{"compound": "Zr3WN4", "space_group": "No. 25", "method": "HSE06", "density of states N(E) averaged over approximately E_F ± 0.2 eV [states/eV per atom]": 0.285}
{"compound": "TiCoNiGa", "space_group": "No. 119", "system": "P = 4 GPa", "method": "PBEsol", "density of states N(E) averaged over approximately E_F ± 0.2 eV [states/eV per atom]": 0.626, "average band velocity magnitude at E_F [10⁵ m/s]": 1.825}
{"compound": "nickel monogermanide", "space_group": "No. 198", "system": "cell parameters taken from NiSi", "method": "MS1", "density of states N(E) averaged over approximately E_F ± 0.2 eV [states/eV per atom]": 0.328}
{"compound": "Sc2CH2", "space_group": "P-3m1", "system": "+0.5% biaxial strain in the (0001) plane", "method": "r2SCAN", "density of states N(E) averaged over approximately E_F ± 0.2 eV [states/eV per atom]": 0.115, "strain energy E_s [meV/atom]": 0.500, "mean biaxial stress (tension positive) [GPa]": 1.449}